Computed values

BaCa2Ti2H14 (space group I4/mmm) was studied in r2SCAN + SOC, where its thermoelectric power of the undoped crystal parallel to the a axis at 900 K equals 306 μV K⁻¹ and its Seebeck coefficient along c at zero doping and T = 900 K equals -1111 μV K⁻¹.
Ir2S3 (space group Pbcn) was studied in r2SCAN + SOC (remark: The undoped crystal's own electrons and holes change the coefficient by 10 μV/K or more up to 10¹⁸ per cm³ at 900 K, and the second set's often at heavier doping and lower temperature too. Those values hang on the gap, and on giving electrons and holes the same relaxation time. r2SCAN usually makes a gap too narrow. HSE06 gives these bands a gap of 1.70 eV), where its intrinsic thermopower at 600 K equals 142 μV K⁻¹ and its intrinsic thermopower at 900 K equals 114 μV K⁻¹.
Ti2TeSe6 (space group C2/m) was studied in HSE06 + SOC, where its intrinsic thermopower at 300 K equals 66 μV K⁻¹, its intrinsic thermopower at 600 K equals 52 μV K⁻¹ and its intrinsic thermopower at 900 K equals 51 μV K⁻¹.
Within HSE06 + SOC, SrAu2SnS4 (space group I222) is found to have a thermoelectric power of the undoped crystal parallel to the a axis at 900 K of -524 μV K⁻¹, an intrinsic Seebeck coefficient along the b axis at 900 K of -124 μV K⁻¹ and a Seebeck coefficient along c at zero doping and T = 900 K of 320 μV K⁻¹.
Mg3Zr2TiN6 (space group C2/m) was studied in r2SCAN + SOC (remark: The undoped crystal's own electrons and holes change the coefficient by 10 μV/K or more up to 10¹⁸ per cm³ at 900 K, and the second set's often at heavier doping and lower temperature too. Those values hang on the gap, and on giving electrons and holes the same relaxation time. r2SCAN usually makes a gap too narrow. HSE06 gives these bands a gap of 1.72 eV), where its undoped thermopower at 600 K with ∇T along the direction of best electrical conduction equals -405 μV K⁻¹, its undoped thermopower at 900 K with ∇T along the direction of best electrical conduction equals -278 μV K⁻¹, its undoped Seebeck coefficient along the second-best conducting direction at 600 K equals -291 μV K⁻¹, its undoped Seebeck coefficient along the second-best conducting direction at 900 K equals -208 μV K⁻¹, its undoped Seebeck coefficient along the third-best conducting direction at 600 K equals -176 μV K⁻¹ and its undoped Seebeck coefficient along the third-best conducting direction at 900 K equals -131 μV K⁻¹.
Cd4Te3S (space group Pmm2) was studied in HSE06 + SOC, where its thermoelectric power of the undoped crystal parallel to the a axis at 600 K equals -254 μV K⁻¹, its thermoelectric power of the undoped crystal parallel to the a axis at 900 K equals -194 μV K⁻¹, its intrinsic Seebeck coefficient along the b axis at 600 K equals -964 μV K⁻¹, its intrinsic Seebeck coefficient along the b axis at 900 K equals -647 μV K⁻¹, its Seebeck coefficient along c at zero doping and T = 600 K equals -765 μV K⁻¹ and its Seebeck coefficient along c at zero doping and T = 900 K equals -505 μV K⁻¹.
CdGaSbTe (space group R3m) was studied in r2SCAN + SOC (remark: The undoped crystal's own electrons and holes change the coefficient by 10 μV/K or more up to 10¹⁸ per cm³ at 300 K, up to 10¹⁹ at 600 K and up to 10¹⁹ at 900 K, and the second set's often at heavier doping and lower temperature too. Those values, of which some even have their sign reversed, hang on the gap, and on giving electrons and holes the same relaxation time. r2SCAN usually makes a gap too narrow. HSE06 gives these bands a gap of 0.41 eV), where its thermoelectric power of the undoped crystal parallel to the a axis at 300 K equals -152 μV K⁻¹, its thermoelectric power of the undoped crystal parallel to the a axis at 600 K equals -121 μV K⁻¹, its thermoelectric power of the undoped crystal parallel to the a axis at 900 K equals -120 μV K⁻¹, its Seebeck coefficient along c at zero doping and T = 300 K equals -192 μV K⁻¹, its Seebeck coefficient along c at zero doping and T = 600 K equals -89 μV K⁻¹ and its Seebeck coefficient along c at zero doping and T = 900 K equals -24 μV K⁻¹.
Within r2SCAN + SOC, SrNi2S4 (space group P21/m) (remark: The undoped crystal's own electrons and holes change the coefficient by 10 μV/K or more up to 10¹⁹ per cm³ at 600 K and up to 10²⁰ at 900 K, and the second set's often at heavier doping and lower temperature too. Those values, of which some even have their sign reversed, hang on the gap, and on giving electrons and holes the same relaxation time. r2SCAN usually makes a gap too narrow) is found to have an intrinsic thermopower at 600 K of -473 μV K⁻¹ and an intrinsic thermopower at 900 K of -353 μV K⁻¹.
CaCu4P2 (space group P42/mnm) was studied in r2SCAN + SOC (remark: The undoped crystal's own electrons and holes change the coefficient by 10 μV/K or more up to 10²¹ per cm³ at 300 K, up to 10²¹ at 600 K and up to 10²¹ at 900 K, and the second set's often at heavier doping and lower temperature too. Those values, of which some even have their sign reversed, hang on the overlap, and on giving electrons and holes the same relaxation time. r2SCAN can close a real gap), where its thermoelectric power of the undoped crystal parallel to the a axis at 300 K equals -16 μV K⁻¹, its thermoelectric power of the undoped crystal parallel to the a axis at 600 K equals -31 μV K⁻¹, its thermoelectric power of the undoped crystal parallel to the a axis at 900 K equals -46 μV K⁻¹, its Seebeck coefficient along c at zero doping and T = 300 K equals 5 μV K⁻¹, its Seebeck coefficient along c at zero doping and T = 600 K equals 8 μV K⁻¹ and its Seebeck coefficient along c at zero doping and T = 900 K equals 10 μV K⁻¹.
PdP2 (space group C2/c) was studied in r2SCAN + SOC (remark: The undoped crystal's own electrons and holes change the coefficient by 10 μV/K or more up to 10¹⁸ per cm³ at 600 K and up to 10¹⁹ at 900 K, and the second set's often at heavier doping and lower temperature too. Those values, of which some even have their sign reversed, hang on the gap, and on giving electrons and holes the same relaxation time. r2SCAN usually makes a gap too narrow. HSE06 gives these bands a gap of 0.99 eV), where its undoped thermopower at 300 K with ∇T along the direction of best electrical conduction equals -720 μV K⁻¹, its undoped thermopower at 600 K with ∇T along the direction of best electrical conduction equals -269 μV K⁻¹, its undoped thermopower at 900 K with ∇T along the direction of best electrical conduction equals -99 μV K⁻¹, its undoped Seebeck coefficient along the second-best conducting direction at 300 K equals -490 μV K⁻¹, its undoped Seebeck coefficient along the second-best conducting direction at 600 K equals -321 μV K⁻¹ and its undoped Seebeck coefficient along the second-best conducting direction at 900 K equals -277 μV K⁻¹.
Within HSE06 + SOC, Li4Ba3Sn8 (space group C2/m) is found to have an intrinsic thermopower at 300 K of -40 μV K⁻¹, an intrinsic thermopower at 600 K of -53 μV K⁻¹ and an intrinsic thermopower at 900 K of -48 μV K⁻¹.
Ag2W2O7 (space group P-1) was studied in r2SCAN + SOC, where its undoped thermopower at 900 K with ∇T along the direction of best electrical conduction equals -886 μV K⁻¹, its undoped Seebeck coefficient along the second-best conducting direction at 900 K equals 282 μV K⁻¹ and its undoped Seebeck coefficient along the third-best conducting direction at 900 K equals -136 μV K⁻¹.